According to PET-OMat-S (machine-learned potential), Co₄Pt₅Zn (space group P4/mmm, #123) (remark: without LO-TO splitting) has a highest optical phonon frequency at Γ of 237 cm-1.
At the PBEsol+DMFT level, Ca₂CuF₈ (space group C2/m, #12) ((010)-plane biaxial strain: +3%, cell clamped out of plane) shows a maximum PM-phase persistent d-shell moment of 0.882 μB, a largest instantaneous d-shell magnetic moment of 1.286 μB and a quasiparticle mass renormalization of 3.231.
At the r2SCAN meta-GGA level, Hg₅S₃Se₂ (space group Cm, #8) shows a minimum first-shell coordination distance d_min of Hg of 2.562 angstrom and a maximum distance from Hg to its first-shell neighbors of 2.682 angstrom.
According to DFT (PBEsol), Fe₃Sn₂ (space group R-3m, #166) has a lattice parameter a of 5.248 angstrom, a c-axis lattice parameter of 19.44 angstrom, a mass density of 8.702 g/cm³, a mean NN distance of 2.570 angstrom, a minimum first-shell coordination distance d_min of Sn of 2.630 angstrom and a maximum distance from Sn to its first-shell neighbors of 3.032 angstrom. Experimentally, it has a = 5.344, c = 19.845 Å (rhombohedral).
At the HSEsol level, WAg₅Zn₄ (space group P4/mmm, #123) shows a calculated Eg of 0.00 eV.
At the MACE-MPA-0 (machine-learned potential) level, Mg₇Se₅Te₂ (space group R3m, #160) shows a volume per atom of 29.0 Å³/atom.
According to HSE06 hybrid DFT, LiFeO₃ (space group R-3, #148) has a formation energy from the elements of -1.27 eV per atom.
At the DFT-LDA level, Cr3Co (space group Pm-3n) (-1.6% uniaxial strain along [001]) (remark: doubtful) shows a volume per atom of 10.5 Å³/atom.
At the SOGGA level, La₂ScNi₉ (space group R-3m, #166) shows an average DOS within approximately ±0.4 eV of the Fermi level of 1.012 states/eV per atom.
At the vdW-DF2 level, HfCo4Ge6 (space group I-42m) (remark: doubtful: it includes the strain energy of another functional's geometry) shows a formation energy from the elements of 0.02 eV per atom.
According to WC, La₂AlLuO₆ (space group Pm, #6) (+2% [001] uniaxial strain) has an electron band mass of 0.54 m0.
According to HSE06 hybrid DFT, MoRh₂ (space group I4/mmm, #139) (remark: without LO-TO splitting) has a highest optical phonon frequency at Γ of 255 cm-1.